Simulation summary

DFT-r2SCAN run on MgNiP (space group P4/nmm, tetragonal) finished: computed band gap = 0.00 eV
DFT-PBEsol run on Hf4CuZn (space group P4/mmm, tetragonal), (110)-oriented surface, 6.7-Å-thick slab finished: computed band gap = 0.00 eV
DFT-HSE06 run on HfAgZn (space group P-62m, hexagonal), (10-10)-oriented surface, 13.4-Å-thick slab finished: computed band gap = 0.00 eV
r2SCAN+rVV10 run on PtNiZn3 (space group C2/c, monoclinic), (001)-oriented surface, 6.4-Å-thick slab finished: computed band gap = 0.00 eV
revTPSS run on HgMgTe2 (space group R3m) finished: computed band gap = 0.42 eV
DFT-PBEsol run on RhCo2Ni (space group P3m1, trigonal), (11-20)-oriented surface, 3.8-Å-thick slab finished: computed band gap = 0.00 eV
DFT-HSE06 run on Ti6IrCo (space group I4/mmm, tetragonal) finished: computed band gap = 0.00 eV
HSEsol run on Cu2CdSiS2Te2 (space group Fmm2, orthorhombic), (110)-oriented surface, 11.5-Å-thick slab finished: computed band gap = 1.95 eV
HISS+SOC run on WMoPt4 (space group P4/mmm, tetragonal) finished: computed band gap = 0.00 eV
HSE03 run on A15 W finished: computed band gap = 0.00 eV [experiment: band gap 0 eV (β, a metal, no gap)]
TASK run on CrGa2Sb2 (space group Ibam), (010) surface, 11.7 Å film finished: computed band gap = 0.00 eV
HISS+SOC run on La2OS2 (space group Cmc2_1, orthorhombic), (010)-oriented surface, 15.3-Å-thick slab finished: computed band gap = 3.32 eV